Computed values

## clean (0001)-oriented α-Al2O3 surface, Ga atom (in C4H10Ga; bonded to 2 C, and to 2 O of the surface) of reacted GaEt3 (split into C4H10Ga (on Al and O) and C2H5 (on Al)), adsorption density 0.73 nm⁻²
PBEsol ΔSCF on r²SCAN+rVV10 geometries results
remark: its lab check passed, but had no case like this; its calibration, in a metal, may not carry over; other products may be lower
binding energy Eb of the gallium 2p3/2 level with respect to the vacuum level of the surface without adsorbates (calibrated to one measured line): 1122.86 eV

## wurtzite zinc oxide in P6_3mc, F_O–V_O, defect charge +1, Cs point symmetry
HSE06 at r²SCAN's lattice results
mean separation of the defect's fluorine atom from 3 neighbouring zinc atoms: 2.141 Å

## cubic diamond (carbon), substitutional vanadium, defect charge -1, spin moment 2 μB, concentration 1·10²⁰ cm⁻³, RTA solution at T = 300 K, neglecting scattering by free electrons and holes
PBEsol (partly with r²SCAN force constants) + T-matrix and Boltzmann transport results
remark: the same calculation in r2SCAN missed its lab check on dopants that give free carriers; leaves out scattering by the defect's spin or reorientation; from a small supercell, whose images affect the defect strongly
phonon frequency at 50% cumulative lattice thermal conductivity: 8.2 THz
mean free path below which phonons carry 50% of the heat: 290 nm

## cleavage of CH3 from Si(CH3)3(OC(CF3)(CHC(CF3)(O))) to form Si(CH3)2(OC(CF3)(CHC(CF3)(O))) on Ru(0001) (reactant and both products adsorbed)
harmonic transition-state theory on optB88-vdW//rev-vdW-DF2 results
remark: the same calculation in rev-vdW-DF2 missed its lab check on barriers
log10 of the forward rate constant in s⁻¹ at 200 °C: 2.6
log10 of the forward rate constant in s⁻¹ at 300 °C: 4.3
log10 of the forward rate constant in s⁻¹ at 400 °C: 5.5
lg(k_rev/s⁻¹) at 300 °C, site-normalised, unit coverages: 1.2
base-10 logarithm of the reactive sticking coefficient at 300 °C: 0.0